At the r2SCAN+U level, perovskite EuFeO3 shows an effective mass of electrons of 9.80 m_0.

At the r2SCAN level, Ba2Ir3SbO12 in C2 shows an effective mass of electrons of 1.50 m_0.

At the r2SCAN+rVV10 level, Cs6Br3ClF2 in C2/m shows an effective mass of electrons of 0.40 m_0.

According to r2SCAN, KH2PO4 in Cc has an effective mass of electrons of 0.54 m_0.

At the r2SCAN level, Zn4B6O13 in I-43m shows an effective mass of electrons of 0.66 m_0.

At the r2SCAN+rVV10 level, CaBi2S4 in Pnma shows an effective mass of electrons of 0.65 m_0.

According to r2SCAN+rVV10, C14H14FNO2 in P-1 has an effective mass of electrons of 6.10 m_0.

At the r2SCAN+rVV10 level, CaGa2Te4 in Cccm shows an effective mass of electrons of 0.24 m_0.